Computed values

Calculations on KCuFeS2 [I-4m2] with DFT-r2SCAN yield an avg. Bader vol. (K) of 20.7 Å^3, an avg. Bader vol. (Cu) of 13.0 Å^3, an avg. Bader vol. (Fe) of 12.2 Å^3 and an avg. Bader vol. (S) of 26.6 Å^3.

With DFT-r2SCAN, we obtain for Ca$_2$AgAtO$_6$ [#146] an avg. Bader vol. (Ag) of 17.0 Å^3, an avg. Bader vol. (Ca) of 12.4 Å^3, an avg. Bader vol. (At) of 12.2 Å^3 and an avg. Bader vol. (O) of 14.9 Å^3.